With r2SCAN shifted to the HSE06 gap+SOC, we obtain for Ba2LaPaO6 (P21/c) a direct absorption onset at α = 1 μm⁻¹ of 5.86 eV, a calculated optical absorption onset relative to Eg of 0.93 eV, a direct absorption onset at α = 10 μm⁻¹ of 6.56 eV, an absorption coefficient at 589 nm from direct transitions of 0.00 per μm and an ideal solar conversion efficiency of a 0.5 micron thick PV cell without phonon-assisted absorption of 0.0 %. With r2SCAN+rVV10, we obtain for Tl3NbS4 (P-1) a V/N of 27.9 Å^3/atom. With DFT (r2SCAN), we obtain for Sc3Hf3MnTe2 (P-62m) a Hf–Mn nearest-neighbor distance of 2.63 Å, a Hf–Te nearest-neighbor distance of 3.02 Å and a Sc–Mn nearest-neighbor distance of 3.02 Å. With r2SCAN+U, we obtain for CaWF5 (P21/c) a net spin moment of 0.43 μB per atom.